Calculations on Rh2Si on β-Ga2O3(001) with r2SCAN with HSE06 band edges (remark: this method failed its lab check) yield an n-type Schottky barrier of 0.75 eV and a p-type Schottky barrier of 3.44 eV.

Calculations on In in contact with AlP(110) with r2SCAN with HSE06 band edges (remark: this method failed a lab check: a barrier's change between two contacts on one III–V crystal; this method failed a lab check: a barrier's change between two nitrides or other such compounds on Si or Ge) yield an n-type Schottky barrier of 1.10 eV and a p-type Schottky barrier of 1.15 eV.

Calculations on ScCu in contact with α-Ga2O3(0001) with r2SCAN with HSE06 band edges (remark: this method failed its lab check) yield an n-type Schottky barrier of -0.09 eV and a p-type Schottky barrier of 4.72 eV.

With r2SCAN with HSE06 band edges, we obtain for ZrRuSi in contact with β-Ga2O3(100) (remark: this method failed its lab check) an n-type Schottky barrier of 0.21 eV and a p-type Schottky barrier of 3.98 eV.

With r2SCAN with HSE06 band edges, we obtain for ScGa2 in contact with ZnSe(001) (remark: this method failed its lab check) an n-type Schottky barrier of 0.91 eV and a p-type Schottky barrier of 1.38 eV.

Calculations on monolayer ZrNCl on graphite with r2SCAN+rVV10 with HSE06 band edges (remark: this method failed a lab check: a barrier's change between two contacts, against spectra) yield an n-type Schottky barrier of 0.259 eV and a p-type Schottky barrier of 2.622 eV.

Calculations on Gd in contact with InGaAs2(001) with r2SCAN with HSE06 band edges (remark: this method failed a lab check: a barrier's change between two contacts on one III–V crystal; this method failed a lab check: a barrier's change between two nitrides or other such compounds on Si or Ge; 4f levels left out) yield an n-type Schottky barrier of -0.25 eV and a p-type Schottky barrier of 0.77 eV.

Calculations on amorphous AlPO4 on 4H-SiC with r2SCAN with hybrid band edges (remark: a learned potential made the glass; this method failed a lab check: barrier for electrons) yield a CBO (barrier for electrons) of 3.425 eV.

Calculations on a Sb(0001) coating on NaCl(001) with r2SCAN+rVV10 with HSE06 band edges yield an n-type Schottky barrier of 3.55 eV.

With r2SCAN with HSE06 band edges, we obtain for CaSi on Si(001), with segregated Sr (remark: this method failed its lab check) an n-type Schottky barrier of 0.54 eV and a p-type Schottky barrier of 0.57 eV.

Calculations on Pm-3n V3Sb(100) on P42/nmc ZrO2(001) with r2SCAN+rVV10 with HSE06 band edges (remark: this method failed a lab check: a barrier's change between two metals on one substrate) yield an n-type Schottky barrier of 1.32 eV and a p-type Schottky barrier of 4.37 eV.

With r2SCAN with HSE06 band edges, we obtain for Os in contact with 3C-SiC(110) (remark: this method failed its lab check) an n-type Schottky barrier of 0.79 eV and a p-type Schottky barrier of 1.43 eV.

Calculations on Mg in contact with Ga2AsSb(110) with r2SCAN with HSE06 band edges (remark: this method failed a lab check: a barrier's change between two contacts on one III–V crystal; this method failed a lab check: a barrier's change between two nitrides or other such compounds on Si or Ge) yield an n-type Schottky barrier of 0.06 eV and a p-type Schottky barrier of 0.35 eV.

With r2SCAN with HSE06 band edges, we obtain for Cd on GaSb(001) (remark: this method failed a lab check: a barrier's change between two contacts on one III–V crystal; this method failed a lab check: a barrier's change between two nitrides or other such compounds on Si or Ge) an n-type Schottky barrier of 0.54 eV and a p-type Schottky barrier of 0.00 eV.

Calculations on TaPt2 in contact with InAlP2(110) with r2SCAN with HSE06 band edges (remark: this method failed its lab check) yield an n-type Schottky barrier of 1.21 eV and a p-type Schottky barrier of 1.02 eV.

Calculations on the TiSi(210) [Pnma]/Sc2O3(100) [Ia-3] interface with r2SCAN+rVV10 with HSE06 band edges (remark: this method failed a lab check: a barrier's change between two metals on one substrate) yield an n-type Schottky barrier of 1.33 eV and a p-type Schottky barrier of 4.35 eV.